Calculated properties

We ran DFT (r2SCAN) on cleavage fracture on a (111) plane decorated with Cr_Rh substitutional defects in metallic rhodium (Fm3̄m, #225) (Cr coverage 4.0 atoms nm⁻² or 1 per 4 primitive 1×1 cells, no net cell charge, cleavage through a 2.19 Å interlayer gap, Cr on the relaxed free surface after separation) (remark: r2SCAN probably overstates the clean faces' magnetism) and found that its q_Bader(Cr) is 0.90 e, its d_min(Cr-Rh) is 2.687 angstrom, its height of chromium relative to the outermost substrate atom is 0.04 angstrom and its Cr site moment, m(Cr) is 3.07 μ_B.